La2O3 in P-3m1, F substituting for O (6-fold site), under -1% of biaxial strain in the (0001) plane, 1 in 18 by GGA-PBEsol → unit-cell parameter a 3.866 Å, length of lattice vector c 6.120 Å, mean dopant–neighbour distance over the 6 closest atoms 2.784 Å, change in average atomic volume 0.099 %
AlSb in I4̄m2, (100) surface, 16.3 Å film by GGA-PBEsol → work function Φ 4.15 eV [experiment: AlSb (zincblende, F-43m): work function 4.86 eV]
MnCl₃ in P3₂12 by DFT-LDA (remark: not the ground state) → largest atomic spin magnetic moment 3.955 μB
kotulskite (PdTe), (112̄0) surface, 6.3 Å film by DFT-LDA → theoretical bandgap 0.00 eV [experiment: bulk PdTe (NiAs type, P63/mmc): band gap 0 eV (a metal, no gap)]
Ba₂GeSe₂TeS in Pm by MACE-MPA-0 (machine-learned potential) → highest Γ-point phonon frequency of the simulation cell 338.6 cm⁻¹
YBiO₂Te in I4mm by HSE06@PBE → theoretical lowest direct bandgap 2.359 eV
Al₆Ni₂TaTi₃ in P2/m, (100) surface, 20.2 Å film by GGA-PBEsol → γ_surf 1.81 J m⁻²
LuNaS₂ in R3̄m, neutral native S interstitial, 28-atom cell, from the pure elements by r2SCAN meta-GGA (remark: doubtful: it includes the strain energy of another functional's geometry) → E_form 1.72 eV